intermetallic Sc₅Pd₄Ga (space group P4/mmm) was studied in DFT-r2SCAN, where its real part of the dielectric function at 633 nm equals -5.0 and its dielectric loss factor ε″ at 633 nm wavelength equals 9.0. Ca2Pt3AuZn4 (space group P-4m2) was studied in DFT-r2SCAN, where its real part of the dielectric function at 633 nm equals -7.7 and its dielectric loss factor ε″ at 633 nm wavelength equals 17. intermetallic La₅AgGa₄ (space group P4/mmm) was studied in DFT-r2SCAN, where its real part of the dielectric function at 633 nm equals -6.5 and its dielectric loss factor ε″ at 633 nm wavelength equals 23. cesium calcium indium antimonide (Cs₂CaInSb₂) (space group Ibam) was studied in r2SCAN+rVV10, where its real part of the dielectric function at 633 nm equals 9.7 and its dielectric loss factor ε″ at 633 nm wavelength equals 7.1. Within DFT-r2SCAN, intermetallic La₃Pt₈In (space group R3m) is found to have a real part of the dielectric function at 633 nm of 6.1 and a dielectric loss factor ε″ at 633 nm wavelength of 22. intermetallic Pd₆AuSn (space group P4/mmm) was studied in DFT-r2SCAN, where its real part of the dielectric function at 633 nm equals -6.8 and its dielectric loss factor ε″ at 633 nm wavelength equals 17. Within r2SCAN+U, strontium iron tin oxide (Sr₄FeSnO₈) (space group P4/mmm) is found to have a real part of the dielectric function at 633 nm of 4.5 and a dielectric loss factor ε″ at 633 nm wavelength of 0.86. intermetallic MnNiRhZn (space group F-43m) was studied in DFT-r2SCAN, where its real part of the dielectric function at 633 nm equals -4.3 and its dielectric loss factor ε″ at 633 nm wavelength equals 19. Within DFT-r2SCAN, intermetallic Hf₄CrZn₃ (space group P4/mmm) is found to have a real part of the dielectric function at 633 nm of 7.6 and a dielectric loss factor ε″ at 633 nm wavelength of 24. intermetallic SrPdSn₂ (space group R-3m) was studied in DFT-r2SCAN, where its real part of the dielectric function at 633 nm equals -0.23 and its dielectric loss factor ε″ at 633 nm wavelength equals 15. Mo2NiP3 (space group C2/m) was studied in DFT-r2SCAN, where its real part of the dielectric function at 633 nm equals 6.7 and its dielectric loss factor ε″ at 633 nm wavelength equals 23. Within r2SCAN+rVV10, Sn2Bi2Po5 (space group P-3m1) is found to have a real part of the dielectric function at 633 nm of -32 and a dielectric loss factor ε″ at 633 nm wavelength of 43. Within DFT-r2SCAN, intermetallic TaFe₂Pt (space group I-4m2) is found to have a real part of the dielectric function at 633 nm of 7.3 and a dielectric loss factor ε″ at 633 nm wavelength of 26. intermetallic YSc₂Pt₃ (space group P4/mmm) was studied in DFT-r2SCAN, where its real part of the dielectric function at 633 nm equals -6.0 and its dielectric loss factor ε″ at 633 nm wavelength equals 9.7. yttrium platinum gallium germanide (YPt₂GaGe) (space group P4/nmm) was studied in DFT-r2SCAN, where its real part of the dielectric function at 633 nm equals -8.0 and its dielectric loss factor ε″ at 633 nm wavelength equals 18. molybdenum silicide (MoSi) (space group P2₁3) was studied in DFT-r2SCAN, where its real part of the dielectric function at 633 nm equals 6.9 and its dielectric loss factor ε″ at 633 nm wavelength equals 11.